First-principles data

With DFT (PBE), we obtain for neutral antisite Si on the Pt sublattice in orthorhombic PtSi in Pnma (supercell of 32 atoms) an average displacement of first-nearest-neighbor atoms away from the defect site of 0.019 Å and a maximum host-atom displacement of 0.259 Å.

Calculations on ZnMg3Te4 in P-43m with SCAN yield a calculated maximum bandgap in the neighbourhood of the Fermi energy of 2.303 eV and a calculated E_LUMO − E_HOMO of 2.303 eV.

Calculations on a (010)-oriented film of PtGe (ca. 7 Å thick) with DFT (PBE) yield a mean density of states in a window of roughly ±0.2 eV centred on EF of 0.424 states/eV per atom.

With PBE+D3(BJ), we obtain for a freestanding sheet of 3R-MoSe2 in R3m (2L) a cleavage energy Ecl of 0.56 J/m^2.

With PBE+D3(BJ), we obtain for InAgSe2 in P3m1 a calculated bandgap of 0.00 eV. As measured, InAgSe2 (chalcopyrite, I-42d) has a band gap of 1.2 eV (direct).

With PBE+D3(BJ), we obtain for a freestanding sheet of Mo3S4Te2 in Cm (1L) (remark: doubtful) an EA of 3.35 eV.

With r2SCAN meta-GGA, we obtain for Ta2Te2SeS in P3m1 (remark: doubtful: it includes the strain energy of another functional's geometry) an enthalpy of formation of -0.68 eV per atom.

Calculations on AlNaK2As2 in Ibam with PET-OMat-S (machine-learned potential) yield a Voigt–Reuss–Hill shear modulus of 14.32 GPa, a VRH Young's modulus of 35.06 GPa, a Poisson's ratio (Voigt–Reuss–Hill average) of 0.224, a longitudinal sound velocity vl (polycrystalline) of 3.828 km/s, a transverse wave speed cT in a polycrystalline solid of 2.283 km/s and a ΘD (elastic) of 247.8 K.

Calculations on the neutral Co self-interstitial in Ni3CoSi8 in Pm-3m (24 atoms per supercell, pure elements as reference) with MACE-MPA-0 (machine-learned potential) yield a ΔEf of 0.01 eV.

Calculations on InAl2GaO6 in Cm with PBE+D3(BJ) (remark: doubtful: it includes the strain energy of another functional's geometry) yield an enthalpy of formation of -2.28 eV per atom.

With r2SCAN meta-GGA, we obtain for Ga4As3Sb in Pmm2 a calculated density of 5.365 g/cm^3, a mean nearest-neighbour distance of 2.479 Å, a unit cell dimension a of 4.095 Å, a lattice constant b of 8.194 Å, a lattice parameter c of 5.767 Å and an avg. distance from Ga to its 4 NNs of 2.506 Å.

With DFT (PBE), we obtain for ZrHfCSi in Pmc2_1 (remark: doubtful: it includes the strain energy of another functional's geometry) an energy relative to the composition-weighted average of Zr2CSi and Hf2CSi in their Pmc21 forms of -10.94 meV/atom.